First-principles data

Q: What does DFT-r2SCAN give for AlScZnO4 in Imma?
A: The root-mean-square displacement of aluminum atoms along a at 298 K is 0.061 Å, the r.m.s. amplitude of vibration of aluminum parallel to the b axis at 298 K is 0.067 Å, the r.m.s. amplitude of thermal vibration of Al along the c-axis at T = 298 K is 0.060 Å, the root-mean-square displacement of oxygen atoms along a at 298 K is 0.066 Å, the r.m.s. amplitude of vibration of oxygen parallel to the b axis at 298 K is 0.068 Å and the r.m.s. amplitude of thermal vibration of O along the c-axis at T = 298 K is 0.066 Å.

Q: What does DFT-r2SCAN give for Ca2Mg(PO4)2·2H2O in P-1?
A: The root-mean-square displacement of oxygen atoms along a at 298 K is 0.089 Å, the r.m.s. amplitude of vibration of oxygen parallel to the b axis at 298 K is 0.089 Å and the r.m.s. amplitude of thermal vibration of O along the c-axis at T = 298 K is 0.089 Å.

Q: What does r²SCAN+U give for Ba3CrNb2O9 in P-3m1?
A: The r.m.s. amplitude of thermal vibration of O along the c-axis at T = 298 K is 0.075 Å and the rms displacement of O perpendicular to c at 298 K is 0.075 Å.

Q: What does DFT-r2SCAN give for ErNaO2 in C2/c?
A: The root-mean-square displacement of oxygen atoms along a at 298 K is 0.074 Å, the r.m.s. amplitude of vibration of oxygen parallel to the b axis at 298 K is 0.073 Å and the r.m.s. amplitude of thermal vibration of O along the c-axis at T = 298 K is 0.076 Å.

Task: estimate the DFT-r2SCAN result for Cu2Sr3O5 in Immm.
Answer: root-mean-square displacement of oxygen atoms along a at 298 K 0.097 Å, r.m.s. amplitude of vibration of oxygen parallel to the b axis at 298 K 0.077 Å and r.m.s. amplitude of thermal vibration of O along the c-axis at T = 298 K 0.074 Å

Task: estimate the r²SCAN+U result for TiVO4 in Cm.
Answer: root-mean-square displacement of titanium atoms along a at 298 K 0.067 Å, r.m.s. amplitude of vibration of titanium parallel to the b axis at 298 K 0.066 Å, r.m.s. amplitude of thermal vibration of Ti along the c-axis at T = 298 K 0.062 Å, root-mean-square displacement of vanadium atoms along a at 298 K 0.063 Å, r.m.s. amplitude of vibration of vanadium parallel to the b axis at 298 K 0.064 Å and r.m.s. amplitude of thermal vibration of V along the c-axis at T = 298 K 0.061 Å

Q: What does DFT-r2SCAN give for U3CuO10 in P-1?
A: The root-mean-square displacement of copper atoms along a at 298 K is 0.100 Å, the r.m.s. amplitude of vibration of copper parallel to the b axis at 298 K is 0.100 Å, the r.m.s. amplitude of thermal vibration of Cu along the c-axis at T = 298 K is 0.064 Å, the root-mean-square displacement of uranium atoms along a at 298 K is 0.066 Å, the r.m.s. amplitude of vibration of uranium parallel to the b axis at 298 K is 0.070 Å and the r.m.s. amplitude of thermal vibration of U along the c-axis at T = 298 K is 0.064 Å.

Q: What does DFT-r2SCAN give for Li3GdB2O6 in P2_1/c?
A: The root-mean-square displacement of lithium atoms along a at 298 K is 0.107 Å, the r.m.s. amplitude of vibration of lithium parallel to the b axis at 298 K is 0.107 Å, the r.m.s. amplitude of thermal vibration of Li along the c-axis at T = 298 K is 0.110 Å, the root-mean-square displacement of gadolinium atoms along a at 298 K is 0.068 Å, the r.m.s. amplitude of vibration of gadolinium parallel to the b axis at 298 K is 0.077 Å and the r.m.s. amplitude of thermal vibration of Gd along the c-axis at T = 298 K is 0.065 Å.

Task: estimate the DFT-r2SCAN result for ordered Mg0.5Zn0.5Se0.5S0.5 in R3m.
Answer: r.m.s. amplitude of thermal vibration of Mg along the c-axis at T = 298 K 0.114 Å, rms displacement of Mg perpendicular to c at 298 K 0.112 Å, r.m.s. amplitude of thermal vibration of Zn along the c-axis at T = 298 K 0.113 Å, rms displacement of Zn perpendicular to c at 298 K 0.115 Å, r.m.s. amplitude of thermal vibration of Se along the c-axis at T = 298 K 0.101 Å and rms displacement of Se perpendicular to c at 298 K 0.100 Å

Task: estimate the DFT-r2SCAN result for PtCa2O4 in Cmmm.
Answer: root-mean-square displacement of oxygen atoms along a at 298 K 0.080 Å, r.m.s. amplitude of vibration of oxygen parallel to the b axis at 298 K 0.078 Å and r.m.s. amplitude of thermal vibration of O along the c-axis at T = 298 K 0.072 Å

Task: estimate the DFT-r2SCAN result for calcium nitride bromide (Ca2NBr) in R-3m.
Answer: r.m.s. amplitude of thermal vibration of Ca along the c-axis at T = 298 K 0.085 Å, rms displacement of Ca perpendicular to c at 298 K 0.085 Å, r.m.s. amplitude of thermal vibration of N along the c-axis at T = 298 K 0.093 Å, rms displacement of N perpendicular to c at 298 K 0.084 Å, r.m.s. amplitude of thermal vibration of Br along the c-axis at T = 298 K 0.097 Å and rms displacement of Br perpendicular to c at 298 K 0.099 Å

Q: What does DFT-r2SCAN give for CaS3O10 in P2_1/c?
A: The root-mean-square displacement of calcium atoms along a at 298 K is 0.103 Å, the r.m.s. amplitude of vibration of calcium parallel to the b axis at 298 K is 0.108 Å, the r.m.s. amplitude of thermal vibration of Ca along the c-axis at T = 298 K is 0.103 Å, the root-mean-square displacement of sulfur atoms along a at 298 K is 0.104 Å, the r.m.s. amplitude of vibration of sulfur parallel to the b axis at 298 K is 0.102 Å and the r.m.s. amplitude of thermal vibration of S along the c-axis at T = 298 K is 0.103 Å.

Task: estimate the DFT-r2SCAN result for VLiK2O4 in C2/m.
Answer: root-mean-square displacement of vanadium atoms along a at 298 K 0.100 Å, r.m.s. amplitude of vibration of vanadium parallel to the b axis at 298 K 0.094 Å, r.m.s. amplitude of thermal vibration of V along the c-axis at T = 298 K 0.081 Å, root-mean-square displacement of oxygen atoms along a at 298 K 0.142 Å, r.m.s. amplitude of vibration of oxygen parallel to the b axis at 298 K 0.131 Å and r.m.s. amplitude of thermal vibration of O along the c-axis at T = 298 K 0.123 Å

Q: What does DFT-r2SCAN give for BaLiBS3 in P2_1/c?
A: The root-mean-square displacement of lithium atoms along a at 298 K is 0.167 Å, the r.m.s. amplitude of vibration of lithium parallel to the b axis at 298 K is 0.135 Å, the r.m.s. amplitude of thermal vibration of Li along the c-axis at T = 298 K is 0.160 Å, the root-mean-square displacement of barium atoms along a at 298 K is 0.123 Å, the r.m.s. amplitude of vibration of barium parallel to the b axis at 298 K is 0.119 Å and the r.m.s. amplitude of thermal vibration of Ba along the c-axis at T = 298 K is 0.116 Å.

Q: What does DFT-r2SCAN give for strontium orthogermanate (Sr2GeO4) in Pna2_1?
A: The root-mean-square displacement of strontium atoms along a at 298 K is 0.082 Å, the r.m.s. amplitude of vibration of strontium parallel to the b axis at 298 K is 0.094 Å, the r.m.s. amplitude of thermal vibration of Sr along the c-axis at T = 298 K is 0.091 Å, the root-mean-square displacement of germanium atoms along a at 298 K is 0.070 Å, the r.m.s. amplitude of vibration of germanium parallel to the b axis at 298 K is 0.070 Å and the r.m.s. amplitude of thermal vibration of Ge along the c-axis at T = 298 K is 0.071 Å.

Task: estimate the DFT-r2SCAN result for Sn2Ba in P-3m1.
Answer: r.m.s. amplitude of thermal vibration of Ba along the c-axis at T = 298 K 0.132 Å, rms displacement of Ba perpendicular to c at 298 K 0.119 Å, r.m.s. amplitude of thermal vibration of Sn along the c-axis at T = 298 K 0.118 Å and rms displacement of Sn perpendicular to c at 298 K 0.107 Å

Task: estimate the r²SCAN+U result for VAlGa2O6 in C2/c.
Answer: root-mean-square displacement of vanadium atoms along a at 298 K 0.064 Å, r.m.s. amplitude of vibration of vanadium parallel to the b axis at 298 K 0.056 Å, r.m.s. amplitude of thermal vibration of V along the c-axis at T = 298 K 0.055 Å, root-mean-square displacement of oxygen atoms along a at 298 K 0.072 Å, r.m.s. amplitude of vibration of oxygen parallel to the b axis at 298 K 0.070 Å and r.m.s. amplitude of thermal vibration of O along the c-axis at T = 298 K 0.066 Å

Task: estimate the r²SCAN+U result for orthorhombic vanadium(III) orthophosphate in Cmcm.
Answer: root-mean-square displacement of oxygen atoms along a at 298 K 0.077 Å, r.m.s. amplitude of vibration of oxygen parallel to the b axis at 298 K 0.074 Å and r.m.s. amplitude of thermal vibration of O along the c-axis at T = 298 K 0.077 Å

Task: estimate the r²SCAN+U result for CoCaTeO6 in C2.
Answer: root-mean-square displacement of tellurium atoms along a at 298 K 0.055 Å, r.m.s. amplitude of vibration of tellurium parallel to the b axis at 298 K 0.055 Å, r.m.s. amplitude of thermal vibration of Te along the c-axis at T = 298 K 0.070 Å, root-mean-square displacement of oxygen atoms along a at 298 K 0.080 Å, r.m.s. amplitude of vibration of oxygen parallel to the b axis at 298 K 0.079 Å and r.m.s. amplitude of thermal vibration of O along the c-axis at T = 298 K 0.087 Å

Q: What does r²SCAN+rVV10 give for ordered Rb0.75K0.25TlCl2 in R-3m?
A: The r.m.s. amplitude of thermal vibration of Rb along the c-axis at T = 298 K is 0.184 Å, the rms displacement of Rb perpendicular to c at 298 K is 0.170 Å, the r.m.s. amplitude of thermal vibration of K along the c-axis at T = 298 K is 0.184 Å, the rms displacement of K perpendicular to c at 298 K is 0.172 Å, the r.m.s. amplitude of thermal vibration of Tl along the c-axis at T = 298 K is 0.174 Å and the rms displacement of Tl perpendicular to c at 298 K is 0.186 Å.

Task: estimate the r²SCAN+rVV10 result for HgInPSe in R3m.
Answer: r.m.s. amplitude of thermal vibration of Hg along the c-axis at T = 298 K 0.139 Å, rms displacement of Hg perpendicular to c at 298 K 0.208 Å, r.m.s. amplitude of thermal vibration of In along the c-axis at T = 298 K 0.126 Å, rms displacement of In perpendicular to c at 298 K 0.115 Å, r.m.s. amplitude of thermal vibration of P along the c-axis at T = 298 K 0.123 Å and rms displacement of P perpendicular to c at 298 K 0.107 Å

Q: What does DFT-r2SCAN give for HfInSr2O6 in P2_1/c?
A: The root-mean-square displacement of hafnium atoms along a at 298 K is 0.070 Å, the r.m.s. amplitude of vibration of hafnium parallel to the b axis at 298 K is 0.068 Å, the r.m.s. amplitude of thermal vibration of Hf along the c-axis at T = 298 K is 0.069 Å, the root-mean-square displacement of oxygen atoms along a at 298 K is 0.098 Å, the r.m.s. amplitude of vibration of oxygen parallel to the b axis at 298 K is 0.103 Å and the r.m.s. amplitude of thermal vibration of O along the c-axis at T = 298 K is 0.101 Å.

Task: estimate the DFT-r2SCAN result for NbBa3NaO6 in R-3c.
Answer: r.m.s. amplitude of thermal vibration of O along the c-axis at T = 298 K 0.090 Å and rms displacement of O perpendicular to c at 298 K 0.099 Å

Task: estimate the DFT-r2SCAN result for 4H-carborundum.
Answer: r.m.s. amplitude of thermal vibration of Si along the c-axis at T = 298 K 0.050 Å, rms displacement of Si perpendicular to c at 298 K 0.049 Å, r.m.s. amplitude of thermal vibration of C along the c-axis at T = 298 K 0.054 Å and rms displacement of C perpendicular to c at 298 K 0.054 Å